First-principles data

Compound & Space group & Theory & Volume per atom [Å³/atom] \\
\hline
monoclinic ordered Sc₀.₅Al₀.₂₅In₀.₂₅N & Cm & PET-OMat-S (machine-learned potential) & 11.2 \\